Mg2Cd3AgCu2 (C222)
functional: r2SCAN
volume: 17.3 Å^3/atom